Calculated properties

Q: What does HSE give for Ta₃WMo₂ (P4/mmm, tetragonal)?
A: The formation energy is -0.17 eV per atom.

Q: What does HISS give for CaInSiH (P3m1) (on the lattice of CaInGeH)?
A: The theoretical band gap is 1.06 eV.